First-principles data

Within r²SCAN+rVV10, a surface Ti atom (bonded to 5 O, and to F of the adsorbate; 0.7 Å below the adsorbate-free surface's top heavy atom) beside intact adsorbed XeF2 on bare anatase TiO2(101) (coverage 0.86 per nm²) (remark: at best metastable, as a reacted form is lower) is found to have a shortest bond length Ti-O of 1.83 Å, a longest bond length Ti-O of 2.06 Å and a bond length Ti-F (to the adsorbate) of 2.17 Å.